First-principles data

When a barium atom occupying a lanthanum lattice site (Ba_La) in trigonal MgLaIr2Ge2 [No. 164] (1 out of 6) is calculated with PBEsol (remark: doubtful), the substitution energy is 1.21 eV.
When a cadmium atom occupying a tin lattice site (Cd_Sn) in hexagonal CaLaPt4Sn2 [No. 187] (1 out of 8) is calculated with optB88-vdW (remark: doubtful: it includes the strain energy of another functional's geometry), the substitution energy is 0.16 eV.
We ran HSE06 on a niobium atom occupying a hafnium lattice site (Nb_Hf) in full-Heusler HfNi2Sn [No. 225] (1 out of 8) (remark: doubtful: it includes the strain energy of another functional's geometry) and found that its substitution energy is 1.04 eV.
We ran LDA on S substituting for Se (3-fold site) in Co4InSe8 [I-4m2] (1 in 16) (remark: doubtful: it includes the strain energy of another functional's geometry) and found that its substitution energy is -0.35 eV.
We ran PBEsol on Ba substituting for La (7-fold site) in La2SiO5 [P21/c] (1 in 8) and found that its substitution energy is 4.16 eV.
We ran PBEsol on an arsenic atom occupying an oxygen lattice site (As_O) (4-fold site) in orthorhombic perovskite LaYO3 (1 out of 24) and found that its substitution energy is 7.39 eV.
We ran GAM on Lu substituting for Ba (next to 12 Ba) in Ba3Sr [P-6m2] (1 in 27) (remark: doubtful: it includes the strain energy of another functional's geometry) and found that its substitution energy is 1.16 eV.
We ran PBEsol on a zirconium atom occupying a hafnium lattice site (Zr_Hf) (site 3 of 3) in rhombohedral Hf3NbMo2N6 [No. 146] (1 out of 12) and found that its substitution energy is 0.00 eV.
We ran r2SCAN+rVV10 on an indium atom occupying an aluminum lattice site (In_Al) in tetragonal CuZn2AlTe4 [No. 121] (1 out of 5) and found that its substitution energy is 0.33 eV.
When Hf substituting for Ta (site 1 of 2) in Ta4InC2P [P-6m2] (1 in 16) is calculated with r²SCAN, the substitution energy is -0.93 eV.
When a silver atom occupying a tin lattice site (Ag_Sn) in LiNbO3-type ZnSnO3 [No. 161] (1 out of 8) is calculated with PBEsol, the substitution energy is 6.49 eV.
We ran HSE06 on an indium atom occupying an aluminum lattice site (In_Al) (site 1 of 6) in trigonal RhCu3Al6 [No. 156] (1 out of 18) and found that its substitution energy is 0.53 eV.
We ran PBEsol on a silver atom occupying a magnesium lattice site (Ag_Mg) in AlB2-type MgB2 (1 out of 24) (remark: doubtful) and found that its substitution energy is 1.87 eV.
When an indium atom occupying a silicon lattice site (In_Si) in tetragonal HfNi2Si2 [No. 139] (1 out of 10) is calculated with PET-MAD-S 1.6 (machine-learned potential), the substitution energy is 2.42 eV.
When a zirconium atom occupying a scandium lattice site (Zr_Sc) in cubic Fr2RbScF6 [No. 225] (1 out of 4) is calculated with r²SCAN, the substitution energy is 3.11 eV.
We ran SevenNet-l3i5 (machine-learned potential) on a gold atom occupying a niobium lattice site (Au_Nb) in trigonal Nb2C [No. 164] (1 out of 18) and found that its substitution energy is 1.99 eV.
We ran MACE-MPA-0 (machine-learned potential) on Ti substituting for As (3-fold site) in As2Se3 [C2/m] (1 in 12) (remark: doubtful: it includes the strain energy of another functional's geometry) and found that its substitution energy is -2.22 eV.
When a gallium atom occupying a silicon lattice site (Ga_Si) in tetragonal Co2HfSi2 [No. 139] (1 out of 10) is calculated with OFR2 (remark: doubtful: it includes the strain energy of another functional's geometry), the substitution energy is 1.11 eV.
When a vanadium atom occupying a titanium lattice site in rhombohedral Cr2TiTa2C5 [No. 160] (1 out of 4) is calculated with PBEsol (remark: not the ground state; doubtful: the cells may differ in a second way, such as a distortion that only some of them made, so their differences needn't come from the stated change), the substitution energy is 0.79 eV.
We ran LDA on an arsenic atom occupying a phosphorus lattice site (As_P) in triclinic GaPO2S2 [No. 1] (1 out of 6) (remark: doubtful: it includes the strain energy of another functional's geometry) and found that its substitution energy is 2.51 eV.
When Ti substituting for Cu in chalcostibite CuSbS2 [Pnma] (1 in 8) is calculated with N12 (remark: doubtful: it includes the strain energy of another functional's geometry), the substitution energy is -0.43 eV.
When a titanium atom occupying a copper lattice site (Ti_Cu) in 3R-CuInO2 (1 out of 7) is calculated with HSE06 (remark: doubtful: it includes the strain energy of another functional's geometry), the substitution energy is -0.55 eV.
When Zn substituting for Au (next to 6 Au and 6 Cu) in Au7Cu2 [P-31m] (1 in 21) is calculated with r²SCAN, the substitution energy is -0.41 eV.
We ran SevenNet-0 (machine-learned potential) on a manganese atom occupying an antimony lattice site (Mn_Sb) in monoclinic Ag2SnSbTe4 [No. 10] (1 out of 4) and found that its substitution energy is 0.11 eV.